DFT results

With transition-state theory on r²SCAN+rVV10, we obtain for the reaction Al-O + H2 → Al-H + H-O of one molecule with one Al-O bond in a-LaAlO3 (at a 1.76 Å scissile bond chosen as representative, where the attacked aluminum has 4 O ligands and the leaving oxygen binds 2 Al and 1 La at 113° and 125° to the bond) (remark: not checked against measurements; a learned potential made the glass; other bonds change too; may be several orders of magnitude too high; the search is unsure in glasses with a metal; includes the molecule's move from another atom, where it may react more easily; the attacked bond doesn't fully break; no tunnelling or back reaction) an intrinsic rate constant at 25 °C with the molecule in place at the bond (log10 of the value in s⁻¹) of -6.9.
Calculations on In on Ga's site next to Mg on Ga's site in wurtzite GaN in P63mc (charge 0, spin 1/2, about C1 symmetry, nucleus: N with 2 Ga at 1.89 Å, 1 Mg at 2.03 Å and 1 In at 2.07 Å, 3.24 Å from the atom with the most spin) with DD-PBE0 on HSE06 geometries (remark: may not be the lowest state of this charge; the cell is far too small for this state; sensitive to the k-mesh) yield an a_iso(¹⁴N) of 0.81 MHz, a ¹⁴N anisotropic hyperfine constant b (A∥ = a + 2b) of 2.02 MHz, a quadrupolar coupling constant CQ for nitrogen-14 of -1.88 MHz and a site spin magnetisation (Voronoi-cell integration) of 0.038 electrons.
Calculations on the reaction AlH3(N(CH3)3)* → AlH2(N(CH3)3)* + H* on Mo(110) precovered with 2.3 acac per nm² (1.75 nm² cell, acac: acetylacetonate) with r²SCAN+rVV10//rev-vdW-DF2 (remark: the same calculation in rev-vdW-DF2 missed its lab check on clean surfaces' barriers; the layer has a lower arrangement that the search missed) yield an ETS relative to the gas-phase reactant of -3.44 eV.
Calculations on the lanthanum–lanthanum complex (La_Al–La_Al) in α-Al2O3 in R-3c (charge -1, spin 1/2, about C1 symmetry, nucleus: La with 10 O at 2.18 to 3.04 Å, part of the defect and with the most spin) with r²SCAN on HSE06 geometries yield a site spin magnetisation (Voronoi-cell integration) of 0.307 electrons.
With DFT (r2SCAN), we obtain for interstitial hydrogen in amorphous tin zinc oxide (Sn:Zn = 1:1) (defect charge -1, hydroxyl bridging Zn and Sn via its O, with bonds of 1.98 and 2.12 Å respectively, H to next O 1.85 Å) (remark: a learned potential made the glass; this method's wavenumbers just missed their lab check) an O-H stretching frequency in the harmonic approximation of 3420 cm⁻¹, an O-H bond length of 0.981 Å and a Bader charge on H of 0.60 e.
With transition-state theory on r²SCAN+rVV10, we obtain for the etch step (*N)2(*NH)SiF + HF(g) → (*N)(*NH)SiF2 + *NH (HF breaking the Si-N back bond (to *N)) on β-Si3N4(0001) with a mixed termination of 6.0 NH and 6.0 F per nm² (in-plane cell area of 1.50 nm²) (remark: this method missed its lab check on barriers) a log10 of the forward rate per vacant site (s⁻¹) from the gas at a reactant partial pressure of 1 Torr and 25 °C of -11.9, a log10 of the forward rate per vacant site (s⁻¹) from the gas at a reactant partial pressure of 1 Torr and 250 °C of -5.9, a log10 of the forward rate per vacant site (s⁻¹) from the gas at a reactant partial pressure of 1 Torr and 600 °C of -2.7, a common logarithm of the rate coefficient in s⁻¹ for crossing the barrier from the adsorbed state at 25 °C of -5.9 and a common logarithm of the rate coefficient in s⁻¹ for crossing the barrier from the adsorbed state at 250 °C of 1.3.
With r²SCAN on HSE06 geometries, we obtain for the nickel–gallium complex (Ni_i–Ga_Si) in Si-I (charge 0, spin 1/2, about Cs symmetry, nucleus: Si with 1 Ni at 2.31 Å and 4 Si at 2.35 to 2.46 Å, 2.31 Å from the atom with the most spin) (remark: the isotropic part lacks core polarization) a ²⁹Si isotropic hyperfine coupling constant of -16.1 MHz and an anisotropic ²⁹Si hyperfine constant b (A∥ = a + 2b) of -9.41 MHz.
With r²SCAN ΔSCF on HSE06+D3(BJ) geometries, we obtain for an O atom (bonded to 3 Hf at 2.02 to 2.07 Å; 5.0 Å from the defect's centre; 4.8 Å into the amorphous HfO2 from the other interface) at an O vacancy (charge 0; 4.2 Å into the amorphous HfO2 from the interface) in a stack of a-HfO2/1L-MoS2 heterostructure (remark: atoms' shifts narrowly missed their lab check; one small model of the interface) an O 1s CLS vs. mean BE inside defect-free a-HfO2 of 0.29 eV.
With ωB97M-V/C-PCM//B3LYP-D4, we obtain for the aqueous cleavage of the Ge-N bond of Ge(OH)3-NHGeH3 (a cluster model of germanium oxynitride) by H2O2 (keeping its O-O bond) (3 added explicit waters, c(etchant) = 1 mol/L, along the associative path) (remark: this method missed its lab check; the change with temperature is unreliable) a log10 of the Eyring rate constant per bond (s⁻¹) at 80 °C and 1 M etchant of 1.6.
With hybrid DFT (HSE06), we obtain for a Si dangling bond (backed by three Si) with N in place of the Si near the interface of SiO2 on Si0.75Ge0.25(001) strained to Si (z = 0.8 Å into Si0.75Ge0.25, with z = 0 at interface 2) (remark: one site in one model; shallow levels aren't counted) a sole stable charge state within the Si0.75Ge0.25 band gap of 0.00 e.
With r²SCAN+rVV10, we obtain for Cl-passivated Ge(111), one Cl per top Ge, with 7.2 nm⁻² O added by adsorption (cell area 1.25 nm²) (remark: a rebuilt layer, which a real surface needn't reach; this method missed its lab check on level shifts) a ΔV_vac relative to the unmodified surface, referenced to the bulk-like potential in the slab interior of 0.14 eV.
With HSE06 on r²SCAN+rVV10 geometries, we obtain for a 4-layer GaSe slab stacked AbbA BccB AbbA BaaB from bottom to top (site letters run upward through the stack, cations lowercase and anions uppercase) (remark: not checked against measurements) a valence-band maximum (VBM) aligned to the vacuum above the slab (at a fraction 0.08 of the Γ→M line) of -5.725 eV, a projected weight of the highest-energy valence band state on layer 1 from the bottom of 14 %, a projected weight of the highest-energy valence band state on layer 2 from the bottom of 37 %, a projected weight of the highest-energy valence band state on layer 3 from the bottom of 35 %, a projected weight of the highest-energy valence band state on layer 4 from the bottom of 13 % and an E_CBM(Γ) − E_vac (top side) of -3.599 eV.
Calculations on a Ru atom (bonded to 8 C, and to W of the surface) of intact adsorbed RuCpEt(CO)2 on clean (110) surface of tungsten (adsorbate coverage of 0.88 per nm²) with r²SCAN+rVV10 yield a d_min(Ru–C) of 2.06 Å, a maximum Ru–C bond length of 2.30 Å, a Ru–W(surf) bond length of 2.76 Å and a Δz above the uppermost heavy atom of the adsorbate-free surface of 2.4 Å.
With r²SCAN+rVV10, we obtain for an isolated Cu adatom on Al(111) with 25% Zn in the top layer (remark: the added element's arrangement is assumed) an energy change on exchange with a surface atom of -0.572 eV.
Calculations on N on O's site next to interstitial H in β-Ga2O3 in C2/m (on the O site with 3 Ga neighbours at a mean 1.87 Å, net spin 0 μB at charge +2 and 1 μB at charge +1, in a metastable form at charge +1) with hybrid DFT (HSE06) (remark: a lower electronic state was found; one charge is never the lowest (negative U); the pair isn't bound at some charges; from an extrapolated curve; such barriers missed their lab check, and real ones can be far lower) yield an Eb,n (classical, CC diagram, q = +2 before capture) of 0.14 eV and a Marcus barrier for electron capture in charge state +2 of 0.01 eV.
Calculations on a C atom (in C4H11HfO2; bonded to 2 H, O and C; one of 2 alike) of the adsorbed product of the step O-Hf(OEt)3* → O-HfH(OEt)2* + MeCH=O (earlier: Hf(OEt)4 monomer binds at O-H and loses OEt as EtOH) on silanol-terminated SiO2 (α-cristobalite, (101) face) with 4.9 single ≡Si–OH sites per nm² (adsorbate coverage of 0.61 per nm²) with HSE06 ΔSCF on r²SCAN+rVV10 geometries (remark: its lab check passed, but had no case like this; the product may have lower forms) yield a C 1s core ionization energy (relative to the vacuum level of the surface with no adsorbate, calibrated using one experimental peak) of 291.93 eV.
With rev-vdW-DF2, we obtain for the reaction IrCp(CO)2* → IrCp(CO)* + CO* on Ir(111) precovered with 5.6 NH per nm² (A = 1.61 nm²) (remark: this method missed its lab check on clean surfaces' barriers; the layer has a lower arrangement that the search missed; counts from the reactant's rearranged layer; the top may be too high, as its layer is in a higher form than the reactant's; the search may have missed a lower arrangement of the layer) an ETS relative to the gas-phase reactant of -1.84 eV.
Calculations on Ge on Y's site next to Ge on Y's site in cubic Y2O3 in Ia-3 (charge -1, spin 1/2, on the Y site with 6 O at a mean 2.28 Å and the Y site with 6 O at a mean 2.28 Å, about C1 symmetry, nucleus: O with 3 Y at 2.17 to 2.21 Å, 2.75 Å from the atom with the most spin) with hybrid DFT (HSE06) (remark: this charge is never the stable one) yield a principal component of A(¹⁷O) with the smallest absolute value of -11.1 MHz, a principal component of A(¹⁷O) with the second-largest magnitude of -11.2 MHz, a principal component of A(¹⁷O) with the largest absolute value of -24.9 MHz and an A_iso^core(¹⁷O) of 3.48 MHz.
Calculations on an isolated Co atom adsorbed on Ru(0001) covered by two pseudomorphic Ni overlayers with RPBE (remark: not checked against measurements; it may sink or react before it hops; it's partly embedded in the top layer; the added element's arrangement is assumed) yield a surface migration energy by the hopping mechanism, easiest direction of 0.253 eV.
With optB88-vdW//rev-vdW-DF2, we obtain for AlCl3 adsorbed on the (10-11) facet of Ni2Al3 with Al as the terminating layer (remark: the same calculation in rev-vdW-DF2 missed its lab check on binding energies) a harmonic free energy of adsorption at 10 Pa and 200 °C of -1.40 eV, a harmonic free energy of adsorption at 10 Pa and 300 °C of -1.15 eV and a harmonic free energy of adsorption at 10 Pa and 400 °C of -0.91 eV.
With PBEsol on r²SCAN+rVV10 geometries, we obtain for perovskite BaZrO3 with 1 N for O and 1 F for O in 8 formula units (lowest arrangement found, stress-free, space group Pmm2, pseudocubic axes a ≤ b ≤ c) (remark: not checked against measurements; its symmetry isn't settled) an average BEC of O along a of -3.02 e, an average O Born charge Z* parallel to b of -3.03 e, a Born effective charge along c averaged over all O ions of -2.74 e, an average BEC of N along a of -2.12 e, an average N Born charge Z* parallel to b of -2.12 e and a Born effective charge along c averaged over all N ions of -5.58 e.
Calculations on the band of the S-H stretch of weakly hydrogen-bonded SH bonded to Zn (one mode per cell) on (110) face of zinc-blende ZnS covered with one H2S per outermost zinc atom, with one in three molecules dissociated into SH and H (simulation cell of 1.2 nm²) with r²SCAN+rVV10 (remark: rough for a hydrogen-bonded group) yield a 0→1 transition wavenumber (Morse oscillator estimate) of 2441 cm⁻¹.
With DFT (r2SCAN), we obtain for a free-standing 3.02 nm thick (0001) film of MoP in P-6m2 (19 atomic layers, Mo-terminated on both sides, ordered O adlayer of 5.5 atoms/nm² on the top surface, T = 300 K, transport along [11-20]) (remark: not checked against measurements) a ballistic-limit G/W of 21.0 G₀/nm, an area-specific ballistic conductance G_bal/A of 0.538 ×10¹⁵ S/m², a ballistic conductance per unit area relative to bulk of 0.897, a conductivity relative to bulk at the same constant relaxation time of 0.633 and a G_bal/G_bal,clean along the same crystal direction of 0.941.
With DD-RSH-CAM, we obtain for an iridium atom occupying a cadmium lattice site in cubic CdS in F-43m a FWHM at 300 K of the luminescence from electron capture by a centre of charge +1 of 0.42 eV.